{"formula": "Tl3AsS3", "sg": "R3m", "case": "at 0.5 GPa", "xc": "GGA-PBEsol", "m_e* [m₀]": 0.29}
{"formula": "BN", "sg": "Fmm2", "case": "-1.2% [100] uniaxial strain", "xc": "LDA", "m_e* [m₀]": 0.46}
{"formula": "Na5Sb5P6H2", "sg": "Cm", "case": "+3% shear deformation between [100] and [010]", "xc": "GGA-PBE", "m_e* [m₀]": 0.43}
{"formula": "magnesium zirconium nitride (Mg4ZrN4)", "sg": "P-43m", "case": "+1.5% equibiaxial strain in (001), other strain components zero", "xc": "TPSS", "m_e* [m₀]": 0.35}
{"formula": "β-TaNO", "case": "-0.75% [100] uniaxial strain", "xc": "GGA-PBE", "m_e* [m₀]": 0.76}
{"formula": "AlBN2", "sg": "Amm2", "xc": "GLLB-SC", "m_e* [m₀]": 0.48}
{"formula": "ordered Sn0.75Si0.25O2", "sg": "Pmmm", "case": "-1% equibiaxial strain in (010)", "xc": "AM05", "m_e* [m₀]": 0.19}
{"formula": "Ba3BPO7", "sg": "P63mc", "xc": "GGA-PBEsol", "m_e* [m₀]": 0.59}
{"formula": "ordered Sn0.5Ge0.5O", "sg": "Cmc21", "xc": "GGA-PBE", "m_e* [m₀]": 0.44}
{"formula": "ordered W0.75Mo0.25O3", "sg": "I4mm", "case": "-0.75% equibiaxial strain in (100)", "xc": "GGA-PBEsol", "remark": "doubtful", "m_e* [m₀]": 0.23}
{"formula": "BaSrZrSnO6", "sg": "Pmmm", "xc": "GGA-PBE", "m_e* [m₀]": 0.39}
{"formula": "ordered AgTa0.5Nb0.5O3", "sg": "C2", "xc": "r²SCAN", "remark": "doubtful: the cells may differ in a second way, such as a distortion that only some of them made, so their differences needn't come from the stated change", "m_e* [m₀]": 0.81}
{"formula": "CdPbSeTe", "sg": "P3m1", "xc": "GGA-PBEsol", "m_e* [m₀]": 0.33}
{"formula": "ZrTiO4", "sg": "Pnc2", "xc": "WC", "m_e* [m₀]": 2.55}
{"formula": "copper lead oxide (Cu2PbO2)", "sg": "C2/c", "case": "+1.12% shear deformation between [001] and [010]", "xc": "PW91", "m_e* [m₀]": 0.40}
{"formula": "m-ZrO2", "xc": "GGA-PBEsol", "m_e* [m₀]": 1.40}
{"formula": "ScN", "sg": "P63/mmc", "xc": "GGA-PBE", "m_e* [m₀]": 0.34}
{"formula": "yttrium scandium gallium nitride (YScGaN3)", "sg": "P3m1", "case": "-0.75% equibiaxial strain in (0001)", "xc": "GGA-PBE", "m_e* [m₀]": 0.36}
{"formula": "ordered Sn0.5Ge0.5TiO4", "sg": "P3", "case": "P = 1.5 GPa", "xc": "PBEsol+U", "m_e* [m₀]": 1.46}
{"formula": "gold indium chloride (AuInCl4)", "sg": "C2/m", "case": "P = 2 GPa", "xc": "PBE+D3(BJ)", "m_e* [m₀]": 0.38}
{"formula": "ordered Cd0.2Zn0.8O", "sg": "Cm", "case": "-1.6% equibiaxial strain in (001)", "xc": "GGA-PBEsol", "remark": "doubtful: the gap is so narrow that the bands may be inverted", "m_e* [m₀]": 0.06}
{"formula": "KAg2PS4", "sg": "I-42m", "case": "P = 4 GPa", "xc": "PBEsol+D3", "remark": "doubtful", "m_e* [m₀]": 0.22}
{"formula": "Ag2KInF6", "sg": "Fm-3m", "xc": "GGA-PBEsol", "m_e* [m₀]": 0.51}
{"formula": "ordered W0.5Mo0.5O3", "sg": "P21", "xc": "r²SCAN", "remark": "doubtful", "m_e* [m₀]": 0.57}